According to DFT-r2SCAN, a substitutional Ca dopant (Ca_C) in cubic diamond (carbon) has a shortest Ca–C bond length, q = +2 of 1.86 Å, an off-centre displacement of the Ca atom at charge +2 of 0.37 Å, a shortest Ca–C bond length, q = +1 of 1.82 Å, an off-centre displacement of the Ca atom at charge +1 of 0.51 Å, a shortest Ca–C bond length, q = -1 of 1.88 Å and an off-centre displacement of the Ca atom at charge -1 of 0.35 Å. According to DD-RSH-CAM, Ca on Si's site in 3C-SiC in F-43m has a shortest Ca–C bond length, q = -1 of 2.22 Å, an off-centre displacement of the Ca atom at charge -1 of 0.17 Å, a shortest Ca–C bond length, q = -2 of 2.21 Å and an off-centre displacement of the Ca atom at charge -2 of 0.01 Å.